First-principles data

At the RPBE//r²SCAN+rVV10 level, the reaction N-H* + AlCl3 → N-AlCl2* + HCl (first ligand exchange) on TiN(111) surface with every next-layer N site occupied by NH (surface cell area 0.93 nm²) (remark: not checked against measurements) shows an E_ads of the unreacted molecule (negative = bound) of -0.80 eV, an energy change on going from the separated reactants to the separated products of -0.14 eV, an energy of reaction from isolated reactants to adsorbed products, before any product desorbs of -0.24 eV and an E_des of the gaseous product of 0.10 eV.
At the r²SCAN with semicore states level, an O atom (bonded to 3 In and 1 Zn at 2.11 to 2.18 Å) in amorphous In-Ga-Zn oxide (In:Ga:Zn = 3:1:1) (defect-free, quenched sample 8) (remark: such values missed their lab check; a learned potential made the glass) shows a nuclear quadrupole coupling constant C_Q of ¹⁷O of 1.46 MHz.
At the LAK on r²SCAN geometries level, an O atom (bonded to 1 Ga and 3 Zn at 1.97 to 2.00 Å) in a-Ga-Zn-O (cation ratio Ga:Zn = 1:5) (pristine structure from quench run 6) (remark: such values missed their lab check; a learned potential made the glass; the sign means little, as η is near 1) shows a nuclear quadrupole coupling constant C_Q of ¹⁷O of 2.76 MHz.
At the rev-vdW-DF2 level, SiH2I2_ad on the Si termination of tetragonal WSi2(112) already bearing W adatoms at an areal density of 18.5 nm⁻² (1.24 nm² surface supercell) (remark: this method missed its lab check on clean surfaces; an adsorbed state may be short-lived; it may split as it lands; the layer is metastable) shows a ΔE_ads (negative for stable adsorption) of -2.08 eV.
According to optB88-vdW//rev-vdW-DF2, the SiHCl3 adsorbate on the Si termination of Mo3Si(110) with an existing PF3 adlayer (3.7 PF3 nm⁻²) (1.35 nm² surface supercell) (remark: the same calculation in rev-vdW-DF2 missed its lab check on clean surfaces) has a ΔE_ads (negative for stable adsorption) of -0.73 eV.
According to r²SCAN+rVV10, isolated Ga atom on substrate-free 1H-WSe2 single layer with a same-side Se vacancy pair on nearest-neighbour sites of the upper face (where the adatom comes to rest after approaching the upper face) (remark: this method missed its lab check) has a h above the central plane of the sheet of 1.45 Å.
At the HSE06 level, a near-interface Si vacancy bearing 2 H atoms in the Si4O5N2/Si(001) stack (3.4 Å deep in Si, measured from interface 1) (remark: one site in one model; shallow levels aren't counted) shows a most stable defect charge state with the Fermi energy at the top of the silicon valence band of 0.00 e and a q at EF = E_CBM of Si of -1 e.
At the HSE06 level, a lithium atom occupying a gallium lattice site adjacent to an iron atom occupying a gallium lattice site in beta-Ga2O3 (charge 0, spin 5/2, on the Ga site with 4 O at a mean 1.84 Å and the Ga site with 6 O at a mean 2.00 Å, about C1 symmetry, nucleus: O with 2 Ga at 1.85 to 1.97 Å and 1 Fe at 1.93 Å, 1.93 Å from the atom with the most spin) shows a PAW-sphere p spin population of the atom of 0.055 electrons.